DFT results

an isolated pair of neutral C and As atoms, lowest electronic state found, head-on collision, by centre-of-mass energy by scalar-relativistic PBE0 (remark: not checked against measurements) => distance of closest approach (at 1 eV) 1.306 Å, distance of closest approach (at 3 eV) 1.263 Å, distance of closest approach (at 10 eV) 1.160 Å, distance of closest approach (at 30 eV) 1.003 Å, distance of closest approach (at 100 eV) 0.769 Å, distance of closest approach (at 300 eV) 0.556 Å
the gas-phase dissociative electron attachment e⁻ + CHF2Br → CHFBr + F⁻ by PBE0-D3(BJ)//ωB97X-D3(BJ) (remark: not checked against measurements) => thermochemical threshold energy at 0 K 1.68 eV
a free-standing (101) film of 4 cation layers cut from anatase (I41/amd) TiO2, 2×1 cell, with 2 × (O replaced by NH) on each face per 39 Å² cell by r2SCAN+rVV10 (remark: not checked against measurements) => surface energy (mean of both faces, relative to the crystal and free NH3 and H2O at 0 K) 1.60 J/m², energy change from the bare film (per O replaced by NH, taking up NH3 and giving off H2O, negative if favorable) 0.915 eV
layered hexagonal (held flat) Al0.67Sc0.33N with Si on 18.8% of the cation sites and compensating vacancies on 6.25% of the cation sites, stress-free, one quasi-random Al20Sc16Si9N48 cell by LDA (remark: not checked against measurements) => lattice constant a 3.369 Å, lattice constant c 4.251 Å